{"compound": "W₂MoSe₂S₄", "space_group": "P6̄m2, no. 187", "system": "Se-site vacancy, in the growth that favours it most", "method": "r2SCAN+rVV10 with HSE06 band edges", "formation energy (E_F = E_g/2) [eV]": 1.54}
{"compound": "HgCd7Te8", "space_group": "F-43m", "system": "Cd on Hg's site, in the growth that favours it most", "method": "r2SCAN+rVV10 with HSE06 band edges", "formation energy (E_F = E_g/2) [eV]": -0.02}
{"compound": "Sr2ScSbO6", "space_group": "P21/c", "system": "Sr vacancy, in the growth that favours it most", "method": "r2SCAN with HSE06 band edges", "formation energy (E_F = E_g/2) [eV]": 0.31}
{"compound": "BaSr₂O₃", "space_group": "P3̄m1, no. 164", "system": "O-site vacancy, site 2d at 1/3 2/3 0.82, in the growth that favours it most", "method": "r2SCAN with HSE06 band edges", "remark": "further charges may be stable", "formation energy (E_F = E_g/2) [eV]": -1.05}